BaAuAg (C2/m, #12), uniaxial strain ∥ [100]: -2.25%, transverse dimensions constant
functional: MACE-MPA-0 (machine-learned potential)
elastic strain energy: 2.761 meV/atom
σ<sub>uniaxial</sub> (tensile > 0): -1.342 GPa

Nb<sub>2</sub>GaC MAX phase, +2.4% [11-20] uniaxial strain
functional: PET-OMat-S (machine-learned potential)
elastic strain energy: 5.494 meV/atom
σ<sub>uniaxial</sub> (tensile > 0): 4.971 GPa

CB<sub>4</sub>Cl<sub>6</sub>O (R3m, #160), sheared by +1.5% between the [0001] and [11-20] axes
functional: r²SCAN+D3(BJ)
elastic strain energy: 0.058 meV/atom
τ: 0.056 GPa

InCuAl2O4 (P-6m2), -2.25% uniaxial strain along [11-20]
functional: PET-MAD-S 1.6 (machine-learned potential)
elastic strain energy: 5.086 meV/atom
σ<sub>uniaxial</sub> (tensile > 0): -6.868 GPa

Pb<sub>2</sub>Cd<sub>2</sub>SnS<sub>5</sub> (I4mm, #107), biaxially strained by -0.5% in the (110) plane
functional: PET-OMAD-S (machine-learned potential)
elastic strain energy: 0.562 meV/atom
average in-plane stress (σ<sub>xx</sub> + σ<sub>yy</sub>)/2 (tensile > 0): -0.758 GPa

Al6BAs7 (R3m), +0.75% biaxial strain in the (0001) plane
functional: DFT (PBEsol)
elastic strain energy: 1.180 meV/atom
average in-plane stress (σ<sub>xx</sub> + σ<sub>yy</sub>)/2 (tensile > 0): 1.160 GPa

RuAg<sub>2</sub>Cu<sub>3</sub> (P3m1, #156), biaxially strained by +1.2% in the (0001) plane
functional: MACE-MPA-0 (machine-learned potential)
elastic strain energy: 3.301 meV/atom
average in-plane stress (σ<sub>xx</sub> + σ<sub>yy</sub>)/2 (tensile > 0): 2.950 GPa

antiperovskite Ca<sub>3</sub>SnO, -1.5% [111] uniaxial strain
functional: r2SCAN meta-GGA
elastic strain energy: 2.210 meV/atom
σ<sub>uniaxial</sub> (tensile > 0): -1.968 GPa

Ca<sub>3</sub>Ag<sub>2</sub>Ga (P4/mmm, #123), biaxially strained by -2% in the (100) plane
functional: HISS
remark: doubtful
elastic strain energy: 5.068 meV/atom

Hf3TiCr2Si4 (Amm2), -1% uniaxial strain along [100]
functional: PET-MAD-S 1.6 (machine-learned potential)
elastic strain energy: 0.909 meV/atom
σ<sub>uniaxial</sub> (tensile > 0): -1.830 GPa

Sr4Ni3PdIn4 (Pm), +2% biaxial strain in the (010) plane, other dimensions held
functional: SevenNet-l3i5 (machine-learned potential)
elastic strain energy: 4.699 meV/atom
average in-plane stress (σ<sub>xx</sub> + σ<sub>yy</sub>)/2 (tensile > 0): 1.466 GPa

Mn<sub>3</sub>Pt (P-4m2, #115), biaxially strained by +4.5% in the (100) plane
functional: MACE-MPA-0 (machine-learned potential)
remark: doubtful
elastic strain energy: 21.30 meV/atom
average in-plane stress (σ<sub>xx</sub> + σ<sub>yy</sub>)/2 (tensile > 0): 4.491 GPa

BaSrGeS4 (P21/m), -1.6% uniaxial strain along [100]
functional: MACE-MPA-0 (machine-learned potential)
elastic strain energy: 0.760 meV/atom
σ<sub>uniaxial</sub> (tensile > 0): -0.531 GPa

C<sub>4</sub>H<sub>8</sub>N<sub>2</sub>O<sub>2</sub>Se (P-1, #2), biaxially strained by -0.5% in the (010) plane
functional: HSE06+D3
remark: doubtful: the result may have an error that comes from the set-up or the analysis
elastic strain energy: 0.111 meV/atom

Ba<sub>6</sub>SnO<sub>8</sub> (Fm-3m, #225), biaxially strained by +3% in the (001) plane
functional: rigid-ion Morse (force field)
elastic strain energy: 13.95 meV/atom
average in-plane stress (σ<sub>xx</sub> + σ<sub>yy</sub>)/2 (tensile > 0): 3.317 GPa

PdAuAg2Sn6 (P2), +1.6% uniaxial strain along [100], other dimensions held
functional: PET-OMat-S (machine-learned potential)
remark: doubtful: it relaxed to a cell whose proportions differ from the given one's by over 8%
elastic strain energy: 1.273 meV/atom
σ<sub>uniaxial</sub> (tensile > 0): 1.055 GPa